trinickel aluminide in Pm-3m, interstitial F diffusion, P_F2 = 1 bar, hypothetical dilute solution with compound formation suppressed / PBEsol + harmonic transition-state theory on rescaled r2SCAN geometries and vibrations (remark: not checked against measurements; run without spin, though r2SCAN would give the crystal moments) / log₁₀ of the permeability Φ (atoms m⁻¹ s⁻¹) at 100 °C: -1.2 / log₁₀ of the permeability Φ (atoms m⁻¹ s⁻¹) at 400 °C: 7.3 / log₁₀ of the permeability Φ (atoms m⁻¹ s⁻¹) at 800 °C: 11.3
wolfram in Pm-3n, interstitial O diffusion, P_O2 = 1 bar, hypothetical dilute solution with compound formation suppressed / r2SCAN+rVV10 + harmonic transition-state theory on rescaled r2SCAN geometries and vibrations (remark: the same calculation in r2SCAN missed its lab check on diffusivities; beyond the dilute limit, so only a formal value) / log₁₀ of the permeability Φ (atoms m⁻¹ s⁻¹) at 100 °C: 7.0 / log₁₀ of the permeability Φ (atoms m⁻¹ s⁻¹) at 400 °C: 11.6